Relaxed structures from a DFT study of Ca on Al's site next to Hf on Al's site in AlN (P63mc)

They can include metastable forms and reference structures, such as a clean host or a free molecule. Learned potentials proposed many of the starting structures, and made any amorphous part.

A periodic cell (Al148CaHfN150, charge +1, net moment 1 μB), relaxed in r2SCAN:
300
Lattice="15.5355 0 0 -7.7677 13.4541 0 0 0 14.9367" pbc="T T T"
Al 0.015 1.806 0.015
Al 3.111 1.798 0.002
Al 6.209 1.797 0
Al 9.286 1.859 0.007
Al 12.458 1.86 0.016
Al -1.548 4.502 0.008
Al 1.557 4.483 0.009
Al 4.659 4.481 0.001
Al 7.756 4.497 0.009
Al 10.872 4.503 0.003
Al -3.112 7.177 0.003
Al -0.013 7.16 0.007
Al 3.103 7.159 0.008
Al 6.218 7.155 0.011
Al 9.319 7.178 0.004
Al 1.513 9.803 0.01
Al 4.684 9.801 0.044
Al -4.665 9.864 0.004
Al -1.57 9.857 0.002
Al 7.77 9.859 0.012
Al -6.194 12.564 0.017
Al -3.124 12.56 0.009
Al -0.074 12.552 0.006
Al 6.284 12.568 0.058
N 0.001 1.798 1.91
N 3.108 1.795 1.9
N 6.215 1.793 1.899
N 9.32 1.798 1.904
N 12.43 1.796 1.911
N -1.553 4.487 1.905
N 1.554 4.483 1.904
N 4.66 4.482 1.9
N 7.765 4.485 1.906
N 10.874 4.487 1.902
N -3.109 7.176 1.902
N -0.003 7.173 1.905
N 3.104 7.172 1.907
N 6.214 7.17 1.909
N 9.319 7.177 1.902
N 4.661 9.842 1.938
N -4.663 9.867 1.902
N -1.557 9.865 1.902
N 1.55 9.864 1.909
N 7.763 9.869 1.912
N -6.21 12.559 1.911
N -3.11 12.559 1.906
N -0.005 12.555 1.903
N 6.238 12.57 1.945
N 3.094 12.564 1.988
Al 1.559 0.901 2.497
Al 4.66 0.899 2.493
Al 7.763 0.899 2.497
Al 10.871 0.932 2.538
Al 13.989 0.907 2.52
Al 0.001 3.594 2.497
Al 3.108 3.588 2.493
Al 6.212 3.587 2.493
Al 9.318 3.598 2.499
Al 12.429 3.6 2.5
Al -1.558 6.281 2.497
Al 1.55 6.275 2.495
Al 4.659 6.273 2.495
Al 7.769 6.277 2.496
Al 10.873 6.282 2.493
Al -3.111 8.968 2.493
Al -0.01 8.962 2.498
Al 3.102 8.958 2.514
Al 6.22 8.956 2.515
Al 9.322 8.968 2.494
Al 1.52 11.643 2.537
Al 4.689 11.642 2.512
Al -4.658 11.658 2.498
Al -1.564 11.656 2.498
Al 7.783 11.659 2.52
N 1.556 0.899 4.392
N 4.662 0.898 4.39
N 7.769 0.896 4.394
N 10.874 0.902 4.419
N 13.981 0.9 4.416
N -0.001 3.591 4.392
N 3.107 3.588 4.39
N 6.213 3.586 4.39
N 9.321 3.587 4.394
N 12.427 3.591 4.394
N -1.556 6.28 4.392
N 1.551 6.278 4.39
N 4.66 6.276 4.39
N 7.769 6.278 4.392
N 10.874 6.279 4.39
N -3.109 8.969 4.39
N -0.004 8.969 4.393
N 3.104 8.969 4.41
N 6.214 8.967 4.41
N 9.323 8.968 4.389
N -4.658 11.659 4.393
N -1.553 11.66 4.393
N 1.549 11.658 4.418
N 4.665 11.658 4.409
N 7.771 11.661 4.414
Al 0.008 1.801 4.982
Al 3.11 1.797 4.982
Al 6.213 1.795 4.982
Al 9.314 1.799 4.995
Al 12.428 1.805 4.995
Al -1.553 4.489 4.982
Al 1.555 4.485 4.98
Al 4.66 4.483 4.982
Al 7.765 4.484 4.981
Al 10.873 4.489 4.983
Al -3.109 7.177 4.982
Al -0.003 7.174 4.982
Al 3.106 7.168 4.981
Al 6.213 7.167 4.982
Al 9.321 7.175 4.981
Al -4.66 9.865 4.981
Al -1.557 9.865 4.982
Al 1.545 9.86 4.994
Al 4.661 9.866 5
Al 7.774 9.86 4.983
Al -6.205 12.562 4.982
Al -3.107 12.559 4.981
Al -0.007 12.56 4.995
Al 3.111 12.554 4.999
Al 6.214 12.556 5.002
N 0.009 1.802 6.874
N 3.11 1.796 6.879
N 6.214 1.795 6.879
N 9.318 1.795 6.889
N 12.423 1.803 6.885
N -1.554 4.487 6.879
N 1.555 4.485 6.876
N 4.661 4.483 6.879
N 7.766 4.483 6.877
N 10.873 4.488 6.879
N -3.109 7.177 6.879
N -0.002 7.175 6.878
N 3.106 7.167 6.874
N 6.213 7.167 6.876
N 9.321 7.176 6.879
N -4.661 9.866 6.879
N -1.557 9.866 6.879
N 1.544 9.866 6.884
N 4.659 9.872 6.909
N 7.775 9.861 6.874
N -6.205 12.563 6.876
N -3.105 12.56 6.877
N -0.002 12.559 6.888
N 3.113 12.554 6.909
N 6.21 12.556 6.915
Al 13.986 0.921 7.445
Al 7.788 11.652 7.445
Al 1.559 0.902 7.465
Al 4.662 0.898 7.468
Al 7.763 0.899 7.473
Al 10.872 0.903 7.477
Al 0.002 3.596 7.464
Al 3.108 3.589 7.468
Al 6.213 3.588 7.469
Al 9.32 3.594 7.467
Al 12.426 3.599 7.47
Al -1.556 6.281 7.468
Al 1.55 6.276 7.465
Al 4.659 6.275 7.468
Al 7.769 6.275 7.465
Al 10.873 6.281 7.469
Al -3.109 8.969 7.469
Al -0.009 8.966 7.47
Al 3.093 8.957 7.453
Al 6.226 8.958 7.454
Al 9.326 8.966 7.47
Al -4.654 11.659 7.464
Al -1.558 11.658 7.467
Al 1.547 11.657 7.477
Al 4.656 11.659 7.518
N 13.992 0.94 9.333
N 3.079 8.945 9.337
N 6.238 8.948 9.342
N 7.804 11.649 9.337
N 1.556 0.901 9.367
N 4.661 0.897 9.368
N 7.764 0.899 9.37
N 10.873 0.912 9.376
N 0.001 3.601 9.361
N 3.106 3.589 9.368
N 6.213 3.588 9.368
N 9.32 3.598 9.362
N 12.427 3.601 9.368
N -1.559 6.281 9.366
N 1.545 6.274 9.362
N 4.658 6.276 9.369
N 7.773 6.273 9.361
N 10.873 6.282 9.368
N -3.111 8.968 9.368
N -0.012 8.964 9.367
N 9.323 8.968 9.372
N -4.651 11.657 9.361
N -1.562 11.655 9.362
N 1.54 11.654 9.375
N 4.672 11.66 9.49
Al 0.015 1.816 9.946
Al 12.434 1.81 9.94
Al 4.655 9.773 9.908
Al 1.545 9.851 9.944
Al 7.77 9.862 9.945
Al -6.19 12.561 9.942
Al 6.291 12.607 9.851
Al 3.112 1.798 9.957
Al 6.21 1.797 9.959
Al 9.307 1.813 9.95
Al -1.553 4.493 9.953
Al 1.555 4.487 9.954
Al 4.66 4.482 9.958
Al 7.766 4.486 9.954
Al 10.871 4.492 9.955
Al -3.11 7.177 9.955
Al -0.005 7.171 9.954
Al 3.097 7.158 9.957
Al 6.221 7.157 9.952
Al 9.32 7.173 9.955
Al -4.66 9.866 9.955
Al -1.561 9.864 9.956
Al -3.107 12.558 9.952
Al -0.022 12.559 9.95
Al 3.052 12.588 9.995
N 6.579 12.782 11.73
N 9.282 1.849 11.845
N 12.442 1.809 11.846
N 4.647 9.518 11.758
N 1.543 9.843 11.847
N -6.152 12.572 11.845
N -0.067 12.562 11.845
N 0.042 1.847 11.851
N 3.117 1.799 11.857
N 6.208 1.797 11.86
N -1.553 4.493 11.856
N 1.556 4.481 11.855
N 4.66 4.474 11.857
N 7.762 4.485 11.853
N 10.871 4.494 11.858
N 3.076 7.113 11.857
N 6.237 7.113 11.851
N -3.112 7.177 11.856
N -0.01 7.167 11.856
N 9.319 7.177 11.858
N -4.666 9.866 11.859
N -1.565 9.862 11.859
N 7.749 9.876 11.859
N -3.112 12.562 11.852
N 2.907 12.671 11.885
Ca 4.817 11.612 12.241
Al 1.573 0.911 12.446
Al 4.662 0.898 12.446
Al 7.759 0.901 12.435
Al 10.835 0.981 12.395
Al 3.109 3.588 12.446
Al 6.213 3.588 12.445
Al 9.308 3.617 12.447
Al 12.427 3.614 12.444
Al -1.563 6.284 12.447
Al 4.657 6.262 12.443
Al 10.873 6.286 12.448
Al 3.066 8.893 12.449
Al -3.115 8.964 12.448
Al -0.019 8.955 12.443
Al 9.321 8.964 12.447
Al 1.463 11.644 12.393
Al -1.584 11.654 12.447
Al 14.026 1.01 12.466
Al 0.007 3.623 12.455
Al 1.531 6.259 12.454
Al 7.781 6.258 12.453
Al 6.238 8.877 12.452
Al -4.631 11.654 12.453
Al 7.892 11.654 12.468
N 1.554 0.899 14.349
N 4.66 0.896 14.349
N 7.775 0.892 14.348
N 10.879 1.064 14.306
N 3.105 3.588 14.348
N 6.214 3.588 14.349
N 9.309 3.626 14.349
N 12.439 3.624 14.346
N -1.562 6.281 14.347
N 4.659 6.275 14.348
N 10.871 6.288 14.347
N -0.029 8.94 14.345
N -3.119 8.966 14.347
N 9.317 8.971 14.347
N 1.409 11.571 14.305
N -1.595 11.651 14.348
N 13.983 0.905 14.358
N -0.001 3.594 14.354
N 1.545 6.273 14.355
N 7.77 6.279 14.352
N 6.23 8.941 14.35
N 3.099 8.963 14.357
N -4.663 11.658 14.35
N 7.798 11.66 14.352
N 4.777 11.599 14.507
Hf 3.087 12.566 14.871

A periodic cell (Al148CaHfN150), relaxed in r2SCAN:
300
Lattice="15.5355 0 0 -7.7677 13.4541 0 0 0 14.9367" pbc="T T T"
Al 0.008 1.799 0.005
Al 3.106 1.797 0.004
Al 6.205 1.806 0.004
Al 9.283 1.856 -0.001
Al 12.465 1.865 0.011
Al -1.545 4.501 0.006
Al 1.555 4.484 0.004
Al 4.658 4.484 0.003
Al 7.756 4.5 0.005
Al 10.874 4.501 0.002
Al -3.109 7.176 0.002
Al -0.014 7.157 0.006
Al 3.112 7.163 0.004
Al 6.221 7.159 0.005
Al 9.321 7.177 0.001
Al 4.694 9.804 -0.001
Al -4.662 9.866 0.002
Al 7.781 9.859 0.002
Al -6.197 12.558 0.006
Al -3.131 12.556 0.006
Al 6.293 12.554 0.011
N 1.55 9.571 1.804
N -0.259 12.703 1.804
N 3.362 12.705 1.827
N 0.005 1.798 1.902
N 3.099 1.799 1.901
N 6.18 1.847 1.9
N 9.32 1.795 1.899
N 12.461 1.847 1.903
N -1.553 4.485 1.903
N 1.553 4.477 1.901
N 4.658 4.484 1.9
N 7.766 4.492 1.906
N 10.872 4.49 1.904
N -0.03 7.117 1.902
N 3.135 7.121 1.9
N -3.113 7.174 1.903
N 6.219 7.172 1.906
N 9.32 7.175 1.901
N -4.666 9.863 1.903
N -1.553 9.868 1.9
N 4.66 9.866 1.899
N 7.77 9.863 1.904
N -6.215 12.559 1.903
N -3.173 12.561 1.902
N 6.276 12.56 1.903
Al 1.555 0.898 2.492
Al 4.652 0.901 2.486
Al 7.714 0.931 2.487
Al 13.992 0.904 2.494
Al 10.917 0.963 2.507
Al 0 3.59 2.492
Al 3.107 3.589 2.491
Al 6.205 3.608 2.498
Al 9.318 3.595 2.497
Al 12.435 3.615 2.504
Al -1.569 6.264 2.5
Al 1.552 6.27 2.486
Al 4.673 6.261 2.498
Al 7.771 6.282 2.496
Al 10.87 6.283 2.493
Al -0.012 8.906 2.485
Al 3.108 8.907 2.487
Al -3.107 8.97 2.49
Al 6.218 8.964 2.497
Al 9.322 8.965 2.493
Ca 1.524 11.644 2.506
Al -4.682 11.655 2.5
Al -1.615 11.683 2.485
Al 4.738 11.665 2.507
Al 7.794 11.654 2.504
N 1.552 0.897 4.392
N 4.659 0.898 4.391
N 7.764 0.898 4.399
N 10.878 0.9 4.404
N 13.98 0.897 4.397
N -0.002 3.588 4.392
N 3.107 3.589 4.392
N 6.213 3.594 4.398
N 9.32 3.586 4.397
N 12.427 3.593 4.402
N -1.56 6.276 4.399
N 1.553 6.278 4.391
N 4.665 6.276 4.398
N 7.769 6.28 4.395
N 10.872 6.28 4.392
N -3.107 8.97 4.392
N 0.001 8.966 4.397
N 3.106 8.967 4.399
N 6.211 8.971 4.397
N 9.32 8.968 4.392
N -4.667 11.657 4.399
N -1.556 11.665 4.397
N 4.664 11.663 4.404
N 7.771 11.658 4.402
N 1.554 11.662 4.725
Al 0.001 1.796 4.981
Al 3.106 1.795 4.979
Al 6.21 1.798 4.982
Al 9.317 1.789 4.991
Al 12.43 1.799 4.994
Al -1.552 4.486 4.987
Al 1.553 4.485 4.979
Al 4.658 4.484 4.986
Al 7.766 4.486 4.983
Al 10.872 4.488 4.984
Al -3.109 7.178 4.982
Al -0.002 7.173 4.982
Al 3.107 7.172 4.982
Al 6.214 7.175 4.983
Al 9.321 7.176 4.983
Al -4.661 9.865 4.982
Al -1.55 9.87 4.98
Al 4.654 9.866 4.991
Al 7.768 9.864 4.984
Al -6.213 12.559 4.987
Al -3.111 12.558 4.982
Al 6.219 12.558 4.994
Al 1.552 9.847 5.054
Al -0.018 12.567 5.054
Al 3.121 12.566 5.058
N 0.001 1.795 6.88
N 3.104 1.795 6.879
N 6.208 1.801 6.883
N 9.323 1.792 6.897
N 12.429 1.8 6.894
N -1.553 4.484 6.883
N 1.553 4.483 6.879
N 4.658 4.484 6.883
N 7.766 4.487 6.881
N 10.873 4.488 6.882
N -3.11 7.175 6.88
N -0.004 7.168 6.883
N 3.11 7.168 6.883
N 6.214 7.175 6.881
N 9.32 7.176 6.881
N 1.552 9.825 6.948
N -4.663 9.865 6.88
N -1.555 9.866 6.886
N 4.659 9.87 6.897
N 7.769 9.865 6.882
N -6.215 12.56 6.883
N -3.117 12.559 6.883
N -0.037 12.578 6.948
N 6.219 12.557 6.894
N 3.145 12.58 6.952
Al 1.553 11.661 7.424
Al 1.554 0.899 7.469
Al 4.657 0.899 7.467
Al 7.756 0.911 7.49
Al 10.88 0.908 7.504
Al 13.986 0.9 7.47
Al 0.001 3.588 7.469
Al 3.105 3.587 7.469
Al 6.211 3.592 7.469
Al 9.32 3.593 7.468
Al 12.428 3.596 7.47
Al -1.557 6.277 7.467
Al 1.552 6.276 7.467
Al 4.661 6.275 7.469
Al 7.768 6.28 7.469
Al 10.873 6.281 7.47
Al -3.11 8.969 7.467
Al -0.012 8.956 7.487
Al 3.112 8.954 7.49
Al 6.217 8.967 7.468
Al 9.322 8.968 7.47
Al -4.665 11.659 7.467
Al -1.572 11.658 7.487
Al 4.672 11.661 7.504
Al 7.774 11.658 7.47
N 1.553 0.898 9.369
N 4.656 0.899 9.366
N 7.76 0.909 9.383
N 10.876 0.902 9.412
N 13.988 0.901 9.367
N 0 3.588 9.369
N 3.105 3.588 9.369
N 6.212 3.592 9.367
N 9.32 3.598 9.365
N 12.428 3.595 9.367
N -1.558 6.277 9.365
N 1.552 6.275 9.366
N 4.662 6.276 9.367
N 7.768 6.28 9.367
N 10.873 6.28 9.369
N -3.114 8.966 9.365
N -0.012 8.961 9.381
N 3.113 8.958 9.383
N 6.222 8.965 9.365
N 9.321 8.968 9.369
N -4.665 11.658 9.365
N -1.568 11.655 9.381
N 1.556 11.663 9.374
N 4.665 11.66 9.412
N 7.773 11.657 9.367
Al 1.549 9.86 9.938
Al -0.008 12.558 9.938
Al 0.005 1.798 9.959
Al 3.106 1.796 9.959
Al 6.203 1.8 9.959
Al 9.309 1.811 9.951
Al 12.443 1.807 9.951
Al -1.552 4.488 9.955
Al 1.553 4.484 9.959
Al 4.658 4.484 9.957
Al 7.764 4.489 9.955
Al 10.873 4.49 9.956
Al -3.109 7.176 9.956
Al -0.003 7.166 9.955
Al 3.106 7.164 9.959
Al 6.215 7.171 9.955
Al 9.32 7.176 9.958
Al 4.668 9.848 9.951
Al -4.662 9.866 9.956
Al -1.565 9.861 9.956
Al 7.771 9.864 9.956
Al -6.211 12.558 9.955
Al -3.117 12.561 9.955
Al 3.098 12.553 9.975
Al 6.232 12.565 9.951
N 9.305 1.818 11.839
N 12.45 1.812 11.843
N -0.002 7.16 11.848
N 1.547 9.849 11.846
N 4.672 9.842 11.839
N -1.565 9.861 11.847
N -3.122 12.565 11.848
N -0.019 12.562 11.846
N 6.24 12.568 11.843
N 0.004 1.797 11.86
N 3.105 1.796 11.858
N 6.202 1.801 11.854
N -1.549 4.488 11.852
N 1.554 4.483 11.858
N 4.657 4.484 11.855
N 7.762 4.49 11.852
N 10.874 4.488 11.857
N -3.109 7.175 11.855
N 3.106 7.163 11.854
N 6.215 7.169 11.852
N 9.32 7.176 11.857
N -4.663 9.866 11.855
N 7.769 9.865 11.857
N -6.21 12.561 11.852
N 3.103 12.556 11.952
Al 1.556 0.898 12.447
Al 4.655 0.898 12.448
Al 7.757 0.909 12.425
Al 13.99 0.903 12.444
Al 10.874 0.968 12.379
Al 0.001 3.591 12.447
Al 3.106 3.588 12.448
Al 6.21 3.592 12.446
Al 9.313 3.607 12.445
Al 12.435 3.606 12.443
Al -1.556 6.278 12.445
Al 1.551 6.275 12.448
Al 4.661 6.274 12.446
Al 7.767 6.279 12.446
Al 10.874 6.283 12.448
Al -3.113 8.967 12.449
Al -0.019 8.951 12.426
Al 3.112 8.956 12.425
Al 6.226 8.954 12.445
Al 9.324 8.968 12.448
Al 1.493 11.626 12.423
Al 4.721 11.625 12.379
Al -4.663 11.66 12.445
Al -1.58 11.654 12.426
Al 7.786 11.658 12.443
N 1.554 0.897 14.348
N 4.658 0.898 14.349
N 7.768 0.922 14.315
N 10.879 1.084 14.275
N -0.001 3.589 14.348
N 3.106 3.588 14.347
N 6.212 3.596 14.343
N 9.309 3.628 14.345
N 12.44 3.628 14.34
N -1.562 6.276 14.34
N 1.552 6.277 14.349
N 4.666 6.274 14.343
N 7.77 6.281 14.345
N 10.873 6.286 14.346
N -0.045 8.927 14.309
N 6.242 8.94 14.345
N -3.118 8.964 14.347
N 3.128 8.958 14.315
N 9.326 8.965 14.346
N -1.614 11.644 14.309
N 4.823 11.572 14.275
N -4.668 11.655 14.34
N 7.808 11.652 14.34
N 13.977 0.895 14.351
N 1.412 11.579 14.355
Hf 3.145 12.58 14.798
Al 1.517 9.751 14.921
Al -1.564 9.861 14.929
Al -0.119 12.585 14.922

A periodic cell (Al148CaHfN150, charge -1, net moment 1 μB), relaxed in r2SCAN:
300
Lattice="15.5355 0 0 -7.7677 13.4541 0 0 0 14.9367" pbc="T T T"
Al 0.005 1.8 0.006
Al 3.106 1.797 0.004
Al 6.206 1.807 0.003
Al 9.297 1.837 0
Al 12.444 1.846 0.012
Al -1.546 4.501 0.005
Al 1.553 4.481 0.006
Al 4.659 4.482 0.004
Al 7.755 4.501 0.005
Al 10.874 4.495 0.002
Al -3.105 7.177 0.002
Al -0.002 7.174 0.007
Al 6.209 7.173 0.007
Al 9.319 7.178 0.002
Al 1.595 9.816 0.012
Al 4.613 9.85 0.033
Al -4.661 9.865 0
Al 7.762 9.861 0.003
Al -6.194 12.557 0.007
Al -3.131 12.555 0.006
Al 6.301 12.56 0.005
N 1.537 9.523 1.832
N -0.239 12.695 1.799
N 0.009 1.797 1.904
N 3.102 1.797 1.902
N 6.185 1.843 1.9
N 9.319 1.805 1.906
N 12.474 1.869 1.906
N -1.549 4.487 1.903
N 1.555 4.473 1.903
N 4.661 4.478 1.902
N 7.766 4.493 1.906
N 10.873 4.494 1.906
N -0.036 7.105 1.904
N 3.141 7.11 1.899
N -3.114 7.174 1.905
N 6.222 7.167 1.91
N 9.321 7.176 1.903
N -4.664 9.863 1.902
N -1.555 9.865 1.9
N 4.676 9.85 1.944
N 7.776 9.861 1.908
N -6.206 12.559 1.905
N -3.165 12.56 1.903
N 6.29 12.558 1.9
N 3.409 12.762 1.864
Ca 1.584 11.625 2.443
Al 1.556 0.897 2.491
Al 4.657 0.899 2.484
Al 7.726 0.923 2.481
Al 13.988 0.902 2.488
Al 10.928 0.985 2.508
Al 0 3.589 2.491
Al 3.108 3.587 2.49
Al 6.209 3.604 2.497
Al 9.317 3.597 2.495
Al 12.44 3.623 2.503
Al -1.57 6.262 2.499
Al 1.553 6.272 2.483
Al 4.676 6.258 2.498
Al 7.772 6.28 2.496
Al 10.871 6.284 2.493
Al -0.021 8.894 2.49
Al 3.112 8.9 2.492
Al -3.106 8.971 2.487
Al 6.225 8.958 2.504
Al 9.325 8.965 2.492
Al -4.674 11.654 2.499
Al -1.598 11.68 2.479
Al 4.738 11.669 2.507
Al 7.799 11.652 2.503
N 1.555 0.896 4.392
N 4.66 0.898 4.389
N 7.766 0.899 4.396
N 10.881 0.915 4.412
N 13.983 0.897 4.396
N -0.001 3.588 4.393
N 3.109 3.587 4.392
N 6.216 3.593 4.398
N 9.321 3.591 4.397
N 12.429 3.598 4.403
N -1.561 6.274 4.4
N 1.554 6.275 4.391
N 4.668 6.272 4.399
N 7.772 6.278 4.396
N 10.873 6.281 4.394
N -3.108 8.969 4.391
N -0.006 8.959 4.404
N 3.11 8.958 4.408
N 6.224 8.964 4.407
N 9.325 8.967 4.393
N -4.663 11.656 4.399
N -1.555 11.663 4.393
N 4.676 11.661 4.412
N 7.777 11.657 4.403
N 1.561 11.659 4.687
Al 0.002 1.795 4.978
Al 3.109 1.793 4.977
Al 6.214 1.795 4.978
Al 9.319 1.792 4.986
Al 12.433 1.803 4.992
Al -1.551 4.486 4.988
Al 1.554 4.484 4.977
Al 4.661 4.482 4.984
Al 7.768 4.486 4.983
Al 10.874 4.489 4.985
Al -3.108 7.178 4.982
Al -0.002 7.17 4.982
Al 3.109 7.167 4.982
Al 6.217 7.172 4.985
Al 9.322 7.176 4.984
Al 1.553 9.849 5.033
Al -4.658 9.864 4.981
Al -1.55 9.868 4.976
Al 4.66 9.864 4.982
Al 7.773 9.863 4.985
Al -6.21 12.558 4.985
Al -3.106 12.557 4.977
Al -0.006 12.561 5.03
Al 3.124 12.568 5.034
Al 6.223 12.558 4.992
N 0.003 1.796 6.878
N 3.106 1.795 6.877
N 6.208 1.801 6.879
N 9.323 1.796 6.892
N 12.433 1.803 6.892
N -1.552 4.484 6.885
N 1.554 4.48 6.877
N 4.659 4.481 6.882
N 7.768 4.487 6.882
N 10.875 4.488 6.884
N -3.109 7.175 6.882
N -0.004 7.164 6.881
N 3.111 7.162 6.882
N 6.217 7.171 6.882
N 9.322 7.176 6.883
N 1.552 9.827 6.932
N -4.662 9.864 6.881
N -1.557 9.865 6.881
N 4.663 9.867 6.891
N 7.774 9.865 6.882
N -6.212 12.56 6.882
N -3.116 12.559 6.878
N -0.033 12.576 6.931
N 3.144 12.58 6.934
N 6.225 12.558 6.893
Al 1.557 11.661 7.414
Al 1.555 0.898 7.468
Al 4.659 0.898 7.464
Al 7.759 0.909 7.479
Al 10.881 0.906 7.493
Al 13.987 0.902 7.468
Al 0.002 3.587 7.469
Al 3.106 3.587 7.468
Al 6.213 3.59 7.468
Al 9.321 3.592 7.469
Al 12.429 3.594 7.472
Al -1.556 6.277 7.47
Al 1.552 6.274 7.465
Al 4.664 6.273 7.468
Al 7.769 6.279 7.472
Al 10.874 6.281 7.473
Al -3.108 8.969 7.468
Al -0.01 8.956 7.477
Al 3.113 8.954 7.476
Al 6.219 8.966 7.463
Al 9.323 8.968 7.473
Al -4.662 11.659 7.466
Al -1.568 11.658 7.476
Al 4.671 11.661 7.491
Al 7.776 11.657 7.468
N 1.553 0.898 9.367
N 4.656 0.899 9.362
N 7.761 0.913 9.37
N 10.876 0.902 9.397
N 13.987 0.905 9.362
N 0 3.588 9.368
N 3.106 3.587 9.367
N 6.213 3.592 9.366
N 9.321 3.597 9.366
N 12.427 3.594 9.37
N -1.558 6.277 9.367
N 1.55 6.272 9.361
N 4.665 6.274 9.364
N 7.769 6.28 9.37
N 10.873 6.28 9.371
N -3.113 8.966 9.366
N -0.013 8.96 9.369
N 3.113 8.956 9.367
N 6.224 8.963 9.358
N 9.321 8.968 9.372
N -4.664 11.657 9.364
N -1.57 11.653 9.368
N 1.555 11.664 9.359
N 4.666 11.66 9.397
N 7.777 11.655 9.363
Al 3.106 7.162 9.949
Al 4.667 9.848 9.94
Al 1.55 9.86 9.927
Al -0.011 12.561 9.922
Al 6.233 12.566 9.94
Al 0.003 1.797 9.96
Al 3.106 1.795 9.958
Al 6.206 1.799 9.955
Al 9.313 1.806 9.952
Al 12.437 1.802 9.956
Al -1.552 4.487 9.958
Al 1.553 4.484 9.959
Al 4.659 4.484 9.957
Al 7.765 4.488 9.958
Al 10.874 4.488 9.96
Al -3.108 7.176 9.96
Al -0.002 7.17 9.957
Al 6.215 7.174 9.959
Al 9.321 7.176 9.962
Al -4.661 9.865 9.959
Al -1.559 9.861 9.956
Al 7.767 9.863 9.96
Al -6.211 12.557 9.955
Al -3.115 12.559 9.952
Al 3.099 12.554 9.97
N 6.2 1.803 11.849
N 9.309 1.812 11.839
N 12.443 1.806 11.848
N 0 7.165 11.849
N 3.105 7.152 11.836
N 1.549 9.85 11.822
N 4.668 9.841 11.82
N -1.559 9.861 11.847
N -3.124 12.565 11.843
N -0.034 12.572 11.815
N 6.25 12.573 11.824
N 0.003 1.797 11.859
N 3.104 1.796 11.857
N -1.55 4.488 11.854
N 1.553 4.481 11.857
N 4.657 4.483 11.853
N 7.762 4.49 11.855
N 10.873 4.488 11.859
N -3.109 7.175 11.857
N 6.213 7.174 11.857
N 9.319 7.176 11.86
N -4.663 9.865 11.858
N 7.763 9.864 11.861
N -6.209 12.561 11.85
N 3.103 12.551 11.929
Al 1.555 0.897 12.448
Al 4.656 0.898 12.447
Al 7.757 0.908 12.423
Al 10.871 0.95 12.419
Al 13.987 0.9 12.446
Al 0 3.591 12.45
Al 3.106 3.588 12.448
Al 6.21 3.592 12.447
Al 12.432 3.6 12.449
Al -1.553 6.281 12.449
Al 1.552 6.275 12.449
Al 4.659 6.275 12.447
Al 3.109 8.949 12.412
Al -0.003 8.96 12.444
Al 1.479 11.635 12.399
Al 4.726 11.629 12.36
Al -4.662 11.66 12.446
Al -1.578 11.657 12.424
Al 7.784 11.659 12.444
Al 9.314 3.6 12.452
Al 7.764 6.282 12.451
Al 10.874 6.282 12.452
Al -3.107 8.969 12.452
Al 6.209 8.963 12.466
Al 9.319 8.969 12.452
N 4.879 11.58 14.228
N 1.554 0.898 14.349
N 4.655 0.899 14.348
N 7.757 0.933 14.311
N 10.869 1.059 14.301
N -0.001 3.589 14.349
N 3.106 3.586 14.348
N 6.21 3.597 14.343
N 9.305 3.626 14.349
N 12.44 3.624 14.342
N -1.557 6.281 14.342
N 1.549 6.266 14.348
N 4.667 6.263 14.342
N 7.765 6.286 14.349
N 10.873 6.286 14.349
N -0.012 8.945 14.323
N 3.127 8.905 14.28
N -3.112 8.966 14.349
N 9.32 8.967 14.35
N -1.626 11.648 14.306
N 1.344 11.603 14.277
N -4.668 11.656 14.341
N 7.819 11.654 14.339
N 13.982 0.902 14.351
N 6.208 8.957 14.365
Hf 3.158 12.454 14.823
Al 3.109 7.152 14.935
Al -1.542 9.864 14.926
Al -0.122 12.591 14.904
